Simulation summary

1. BaZn2Si2 [I4/mmm]: DFT-r2SCAN R(450 nm) 53 %, R(550 nm) 51 %, R(633 nm) 50 %, R(650 nm) 50 %
2. Sc$_6$Ru$_5$Pd [#71]: DFT-r2SCAN R(450 nm) 38 %, R(550 nm) 43 %, R(633 nm) 42 %, R(650 nm) 42 %
3. UNiRuPt [Pmmm]: DFT-r2SCAN R(450 nm) 56 %, R(550 nm) 54 %, R(633 nm) 55 %, R(650 nm) 54 %
4. Sr2NiCuN [P4/mmm]: DFT-r2SCAN R(450 nm) 46 %, R(550 nm) 44 %, R(633 nm) 46 %, R(650 nm) 46 %
5. Mg$_3$RhIn [#63]: DFT-r2SCAN R(450 nm) 53 %, R(550 nm) 53 %, R(633 nm) 59 %, R(650 nm) 61 %
6. VRh$_3$Zn$_2$ [#123]: DFT-r2SCAN R(450 nm) 58 %, R(550 nm) 59 %, R(633 nm) 56 %, R(650 nm) 56 %
7. Pd5Cu3 [Fmmm]: DFT-r2SCAN R(450 nm) 59 %, R(550 nm) 65 %, R(633 nm) 68 %, R(650 nm) 68 %
8. NbRhPdAu [I-4m2]: DFT-r2SCAN R(450 nm) 58 %, R(550 nm) 54 %, R(633 nm) 59 %, R(650 nm) 60 %
9. La3YAl8 [R3m]: DFT-r2SCAN R(450 nm) 59 %, R(550 nm) 62 %, R(633 nm) 59 %, R(650 nm) 60 %
10. Sc$_3$NiGe$_3$ [#12]: DFT-r2SCAN R(450 nm) 43 %, R(550 nm) 44 %, R(633 nm) 45 %, R(650 nm) 45 %
11. Hf$_4$C$_2$SbTe [#187]: DFT-r2SCAN R(450 nm) 38 %, R(550 nm) 47 %, R(633 nm) 55 %, R(650 nm) 55 %
12. Ba$_2$Au$_7$Zn [#115]: DFT-r2SCAN R(450 nm) 49 %, R(550 nm) 54 %, R(633 nm) 58 %, R(650 nm) 59 %
13. Ag$_2$SiTe$_3$ [#44]: r2SCAN+rVV10 R(450 nm) 32 %, R(550 nm) 33 %, R(633 nm) 30 %, R(650 nm) 30 %
14. Rh$_2$ZnSn$_2$ [#127]: DFT-r2SCAN R(450 nm) 39 %, R(550 nm) 51 %, R(633 nm) 54 %, R(650 nm) 55 %
15. Ba$_2$PtSi [#11]: DFT-r2SCAN R(450 nm) 39 %, R(550 nm) 39 %, R(633 nm) 41 %, R(650 nm) 42 %
16. V$_5$Ru$_6$Rh [#71]: DFT-r2SCAN R(450 nm) 68 %, R(550 nm) 66 %, R(633 nm) 65 %, R(650 nm) 65 %
17. Sr$_2$RhPdAl$_6$ [#166]: DFT-r2SCAN R(450 nm) 52 %, R(550 nm) 55 %, R(633 nm) 51 %, R(650 nm) 51 %
18. Sc$_2$ZrCo [#63]: DFT-r2SCAN R(450 nm) 51 %, R(550 nm) 54 %, R(633 nm) 52 %, R(650 nm) 52 %
19. BaHfCuAs$_3$ [#63]: DFT-r2SCAN R(450 nm) 37 %, R(550 nm) 35 %, R(633 nm) 39 %, R(650 nm) 40 %
20. Ba$_2$Pd$_2$Bi [#71]: r2SCAN+rVV10 R(450 nm) 40 %, R(550 nm) 41 %, R(633 nm) 43 %, R(650 nm) 42 %
21. MgZr$_2$Rh$_2$ [#71]: DFT-r2SCAN R(450 nm) 49 %, R(550 nm) 46 %, R(633 nm) 50 %, R(650 nm) 50 %
22. Zr$_2$NiCu$_3$Al$_2$ [#156]: DFT-r2SCAN R(450 nm) 50 %, R(550 nm) 49 %, R(633 nm) 47 %, R(650 nm) 47 %
23. TmNi2B2C (thulium nickel borocarbide) [I4/mmm, no. 139]: DFT-r2SCAN R(450 nm) 50 %, R(550 nm) 49 %, R(633 nm) 53 %, R(650 nm) 54 %
24. Y$_4$Ni$_3$Au [#25]: DFT-r2SCAN R(450 nm) 53 %, R(550 nm) 57 %, R(633 nm) 56 %, R(650 nm) 56 %